According to GGA-PBE, O9SW2 in P4/mmm, no. 123 has an energy of formation of -1.31 eV per atom.
According to GGA-PBEsol, MoTe4V in P2/m, no. 10 has an energy of formation of -0.21 eV per atom.
At the r²SCAN level, spinel cadmium indium oxide (remark: doubtful: it includes the strain energy of another functional's geometry) shows an energy of formation of -1.71 eV per atom.
According to LDA, copper gallium disulfide in P3m1, no. 156 (remark: doubtful: it includes the strain energy of another functional's geometry) has an energy of formation of -0.61 eV per atom.
At the PET-OMat-S (machine-learned potential) level, Al3Cu in I4/mmm, no. 139 shows an energy of formation of -0.03 eV per atom.
At the PET-OMat-S+D3(BJ) (machine-learned potential) level, Cd5S2Se2Te in R3m, no. 160 shows an energy of formation of -0.54 eV per atom.
According to GGA-PBE, half-Heusler AsCoZr has an energy of formation of -0.88 eV per atom.
At the GGA-PBEsol level, CGePb4 in P3m1, no. 156 shows an energy of formation of 0.56 eV per atom.